First-principles data

With hybrid DFT (HSE06), we obtain for O replacing N (next to 3 In and 3 Sc) in ScInN2 in C2/c, No. 15 (substitution level 1/16) a theoretical widest gap near the Fermi level of 2.514 eV and a theoretical gap between filled and empty levels of 0.000 eV.
Calculations on monoclinic tungsten diphosphide with DFT (PBEsol) (remark: doubtful: the average over energy may be far from the value at the Fermi level itself, and can even change the other way) yield a density of states within about 0.4 eV of the Fermi level of 0.305 states/eV per atom.
With SG4, we obtain for BaSr5O6 in C2/m, No. 12 a mean electronic relative permittivity of 3.985 and a long-wavelength refractive index (mean over directions) of 1.996.
Calculations on Br substituting for I in Cr2Se2ClI in Pmm2 (1 in 4) with SevenNet-l3i5 (machine-learned potential) (remark: doubtful: it includes the strain energy of another functional's geometry) yield a substitution energy of -0.63 eV.
With SCAN, we obtain for HfTi3Ni2Si4 in Amm2, No. 38 a density of states within about 0.4 eV of the Fermi level of 0.496 states/eV per atom.
With DFT (r2SCAN), we obtain for Ga substituting for B in CaB2SiO6 in R-3 (7.14% Ga) a lattice constant a of 4.649 Å, a lattice constant c of 15.38 Å, a mean distance from the doped site to its 3 nearest neighbours of 1.819 Å and a change in volume per atom of 1.510 %.
With HISS, we obtain for the (010) surface of SrO2 in C2/c (3.8 Å film) a theoretical band gap of 4.81 eV.
With DFT (r2SCAN), we obtain for a neutral Nb vacancy (site 2 of 2) in Hf2TaNb3C6 in P-3m1 (48-atom cell) a density of states within about 0.4 eV of the Fermi level of 0.269 states/eV per atom.
With M06-SX, we obtain for S replacing Te in Ag2TeI4 in I4/m, No. 87 (substitution level 1/4) a theoretical widest gap near the Fermi level of 2.585 eV and a theoretical gap between filled and empty levels of 2.585 eV.
With PET-OMat-S (machine-learned potential), we obtain for the (1 0 0) surface of Ti2TaNi2Al5 in P4/mbm, No. 127 (film thickness 17.2 Å) a surface energy of 1.59 J/m2.
With DFT-LDA, we obtain for a 2D sheet of Bi3SbS2Te4 in Pm, No. 6 (1L nanosheet) (remark: doubtful) an ionization energy of 5.31 eV.
With DFT (r2SCAN), we obtain for Sc6BSe5 in C2/m, No. 12 a lattice constant a of 6.623 Å, a lattice constant b of 11.44 Å and a lattice constant c of 6.602 Å.